AuAg₃F₆ (P2₁/c) by r2SCAN => principal EFG component Vzz at the Au site -25.3 ×10²¹ V/m², EFG asymmetry parameter η at the Au site 0.08, Au quadrupolar coupling magnitude 335 MHz, highest ν_NQR(Au) 168 MHz
AuSr (Pnma), 197Au Mössbauer resonance by r2SCAN => electric quadrupole splitting at the gold nucleus 1.44 mm/s, principal EFG component Vzz at the Au site 12.7 ×10²¹ V/m², EFG asymmetry parameter η at the Au site 0.67
Zn₂AgSr₅ (I4/mcm) by r2SCAN => net magnetic moment μ 0.00 Bohr magnetons per atom
ZnCo₂Hf (P4/mmm) by r2SCAN + spin-orbit coupling => orbital moment μL of Co for spins parallel to the a axis 0.057 μB
Ni₂NbHfSi₄ (P4mm) by r2SCAN + spin-orbit coupling => Hf orbital moment for magnetization along the c axis 0.001 μB, Nb orbital moment for magnetization along the c axis 0.009 μB, orbital moment μL of Hf for spins parallel to the a axis -0.013 μB
Ba₀.₉La₀.₁O₁.₀₅/GaN heterojunction by r2SCAN (remark: a learned potential made the glass) => volumetric mass density of the gate dielectric 5.246 g/cm^3, optical permittivity of the dielectric 3.709
YVO3 (P21/c) by r2SCAN+U => net magnetic moment μ 0.00 Bohr magnetons per atom
ZrSrSi₂O₇ (P2₁/c), hole carriers by r2SCAN + spin-orbit coupling (remark: The holes are so heavy that they may hop rather than move in bands, which the calculation assumes) => Seebeck coefficient at 300 K and a carrier concentration of 1e+21 cm⁻³ 106 μV/K
Au(111) on Sr-ended SrVO3(001) (cubic perovskite structure) by r2SCAN+rVV10 => interfacial separation 3.03 angstrom
Ti₂PtBa₄O₁₀ (Cmce), substitutional Nb impurity at the Ti site (NbTi), in the growth regime where the defect forms most readily by r2SCAN with HSE06 band edges => defect formation energy ΔHD,q (q = +1, EF = EV) -1.41 eV, defect formation energy ΔHD,q (q = 0, EF = EV) 1.36 eV, defect formation energy ΔHD,q (q = -1, EF = EV) 3.54 eV
Ba₂Se₃S (P1) by r2SCAN + spin-orbit coupling (remark: The undoped crystal's own electrons and holes change the coefficient by 10 μV/K or more up to 10¹⁹ per cm³ at 900 K, and the second set's often at heavier doping and lower temperature too. Those values, of which some even have their sign reversed, hang on the gap, and on giving electrons and holes the same relaxation time. r2SCAN usually makes a gap too narrow. HSE06 gives these bands a gap of 1.67 eV) => undoped Seebeck coefficient along the third-best conducting direction at 600 K 316 μV/K, undoped Seebeck coefficient along the third-best conducting direction at 900 K 344 μV/K
Zn₄AuSr₂Ge₃ (P-4m2), 197Au Mössbauer resonance by r2SCAN => electric quadrupole splitting at the gold nucleus -0.96 mm/s, principal EFG component Vzz at the Au site -9.06 ×10²¹ V/m², EFG asymmetry parameter η at the Au site 0.00